DFT results

According to LAK, single missing O atom in a stack of amorphous Al2O3 between two TiN(001) electrodes with 5.2 further O atoms per nm² (N = 8.6×10¹³ cm⁻², 2.1 Å from the electrode's outermost plane at interface 2, site with 1 Al and 1 Ti bonds) (remark: one site in one model) has an electrons donated by the defect to the electrode (Bader) of 0.79.
At the DLPNO-CCSD(T)/CBS//B3LYP-D4 plus ωB97M-V/SMD solvation level, the conversion of NH2OH and SiH(OSiH3)3 to Si(ONH2)(OSiH3)3 and H2 in an aqueous medium (undissociated solutes at 1 mol L⁻¹ in pure water, no explicit solvent molecules) (remark: checked against only a few measurements) shows a G(products) − G(reactants) at 25 °C of -73.3 kJ/mol.